Formula & Symmetry & System & Theory & Result \\
\hline
LiTl$_3$In$_2$I$_6$ & C2/m & - & r²SCAN+rVV10 & mean Bader charge (Li) 0.92 e; mean Bader charge (Tl) 0.58 e; mean Bader charge (In) 0.63 e; mean Bader charge (I) -0.65 e \\
BaSrMg2In2 & P-3m1 & - & r2SCAN & states at the Fermi level per eV per atom of its element (Ba 5d) 0.60; states at the Fermi level per eV per atom of its element (Sr 4d) 0.42; states at the Fermi level per eV per atom of its element (In 5s) 0.017; states at the Fermi level per eV per atom of its element (In 5p) 0.71 \\
C15H15NO3S & P-1 & - & HSE06 & calculated least direct gap 4.77 eV; calculated band gap with spin-orbit coupling 4.77 eV \\
Co$_2$PdSe$_4$ & Fd$\bar{3}$m & - & r2SCAN & nearest neighbours (Co–Se) 2.38 Å; nearest neighbours (Pd–Se) 2.43 Å \\
K$_2$Np$_3$VO$_{12}$ & C2/m & - & HSE06 & calculated least direct gap 2.67 eV \\
ZrNbZn$_{17}$ & R3m & - & r2SCAN & states at the Fermi level 0.28 per eV per atom \\
BaFe(SeO$_4$)$_2$ & P$\bar{1}$ & - & r²SCAN+U shifted to the HSE06 gap & onset of direct absorption at 1 per μm 3.71 eV; calculated onset above band gap 0.96 eV; onset of direct absorption at 10 per μm 5.65 eV; direct absorption at 589 nm 0.00 per μm; efficiency of an ideal solar cell 0.5 μm thick by direct absorption 0.9 % \\
OsBr6F2 & P21/c & 189Os Mössbauer spectrum & r²SCAN+rVV10 & isomer shift against a source of ¹⁸⁹Ir (Os) 0.76 mm/s \\
La$_3$Al & Pm$\bar{3}$m & - & r2SCAN & states at the Fermi level per eV per atom of its element (La 5d) 1.38; states at the Fermi level per eV per atom of its element (La 4f) 0.16; states at the Fermi level per eV per atom of its element (Al 3p) 0.80 \\
MnZrBr$_6$ & P$\bar{3}$1c & - & r²SCAN+U+rVV10 & formation energy -1.47 eV per atom \\
NiZn$_4$ & I4/m & - & r2SCAN & volume 12.8 Å³ per atom \\
BaCuAlP$_2$ & Cmme & - & r2SCAN & electron effective mass 0.33 electron masses \\
Sc$_2$Mg$_2$Ag$_2$AuTl & P$\bar{4}$m2 & - & r2SCAN & resistivity times mean free path along worst axis 17.1 ×10⁻¹⁶ Ω m² \\
Co$_3$O$_2$F$_4$ & P$\bar{1}$ & - & r²SCAN+U & nearest neighbours (Co–O) 1.75 Å; nearest neighbours (Co–F) 1.99 Å \\
TaFe$_4$Ga & F$\bar{4}$3m & - & r2SCAN & interband ε2 (3 eV) 19; interband ε2 (5 eV) 10 \\
YScCu$_2$Sn$_2$ & P3m1 & - & r2SCAN & formation energy -0.63 eV per atom \\
C6H18CoHgN4S5Sb2 & P-1 & - & r²SCAN+rVV10 & electron mass within layers 28 m_e; electron density of states mass 13 m_e; effective density of conduction states at 300 K 1.2e+21 per cm³; distance to the next conduction band of its spin 0.12 eV; hole mass 8.5 m_e; hole mass within layers 9.5 m_e \\
Rb$_2$RhI$_2$Br$_4$ & Fmmm & - & HSE06 & calculated band gap 0.00 eV \\
barium monofluorophosphate (BaPO$_3$F) & P2$_1$/c & - & r2SCAN & electron density of states mass 0.49 m_e; effective density of conduction states at 300 K 8.6e+18 per cm³; distance to the next conduction band 0.68 eV; hole mass 14 m_e; hole density of states mass 13 m_e; effective density of valence states at 300 K 1.2e+21 per cm³ \\
C15H13ClNO2PSe & P-1 & - & r²SCAN+rVV10 shifted to the HSE06 gap & refractive index at 589 nm (at 48° from b) 1.81; refractive index at 589 nm (at 26° from a) 1.86; refractive index at 589 nm (at 36° from c) 1.95 \\
NpHCl$_2$ & P6$_3$/mmc & - & r²SCAN+rVV10 shifted to the HSE06 gap & onset of direct absorption at 1 per μm 3.47 eV; calculated onset above band gap 0.00 eV; onset of direct absorption at 10 per μm 3.49 eV; direct absorption at 589 nm 0.00 per μm; efficiency of an ideal solar cell 0.5 μm thick by direct absorption 1.4 % \\
C$_{14}$H$_8$N$_2$S$_2$ & P2$_1$/c & - & r²SCAN+rVV10 shifted to the HSE06 gap & onset of direct absorption at 1 per μm 2.88 eV; calculated onset above band gap 0.01 eV; onset of direct absorption at 10 per μm 3.02 eV; direct absorption at 589 nm 0.00 per μm; efficiency of an ideal solar cell 0.5 μm thick by direct absorption 6.0 % \\
BaCaTe$_2$ & Pmmn & - & r²SCAN+rVV10 & electron density of states mass 0.93 m_e; effective density of conduction states at 300 K 2.2e+19 per cm³; distance to the next conduction band 0.00 eV; hole mass 0.61 m_e; hole density of states mass 0.89 m_e; effective density of valence states at 300 K 2.1e+19 per cm³ \\
Hf2TiIn & I4/mmm & - & r2SCAN & field gradient Vzz (Hf) 4.62 ×10²¹ V/m²; field gradient's asymmetry (Hf) 0.14; quadrupole coupling size (Hf) 376 MHz; highest NQR line (Hf) 80.5 MHz; field gradient Vzz (Ti) -7.85 ×10²¹ V/m²; field gradient's asymmetry (Ti) 0.04 \\